First-principles data

According to r²SCAN+rVV10, cadmium monosulfide (CdS) (space group No. 136) (at 300 K) has a third- to second-order force ratio F3/F2 in percent at classical thermal displacements of 24, a four-phonon scattering as a percentage of all scattering of heat-carrying phonons of 30 and a percent of lattice heat conduction due to interband phonon tunneling of 2.